1. Si₃N₄, knocked-on nitrogen atom, β-Si₃N₄, site off the C3 axes, CN = 3 (Si), 182-atom cell, T = 0 K, E_PKA = 29.7 eV, initial velocity ∥ [-0.5 1 -0.5 -0.02], 62° from a PKA→neighbor bond, impact parameter b = 0.0 Å to N at 4.8 Å along the path, one MD run: r2SCAN molecular dynamics kinetic energy of the struck atom (at 2.78 fs) 26.40 eV, kinetic energy of the struck atom (at 3.91 fs) 24.31 eV, kinetic energy of the struck atom (at 5.08 fs) 22.20 eV, kinetic energy of the struck atom (at 8.23 fs) 16.00 eV, kinetic energy of the struck atom (at 11.88 fs) 10.64 eV, kinetic energy of the struck atom (at 17.47 fs) 2.60 eV